Computed values

[transition-state theory on r²SCAN+rVV10 (no better than guessing on published processes)] W(110) (bare) against a-Si₃N₄ terminated by NH₂ at 4.3 per nm² and NH at 4.3 per nm², initial uptake of MoCl5 after the inhibitor butyl(dimethylamino)dimethylsilane (100 Pa; a layer with a one-molecule gap in each cell wherever it stays), P_prec = 10 Pa (remark: this method missed its lab check on sticking probabilities; first steps on ideal surfaces, not a film's selectivity; one patch of a glass that a learned potential made; the slab has a lower form; this approach missed its lab check on selectivity; uptake on Si3N4 may be too high; uptake on W(110) is rough): orders of magnitude by which uptake on W(110) is faster than on Si₃N₄ at 250 °C = 0.0, orders of magnitude by which uptake on W(110) is faster than on Si₃N₄ at 400 °C = 0.1, orders of magnitude by which uptake on W(110) is faster than on Si₃N₄ at 550 °C = 0.5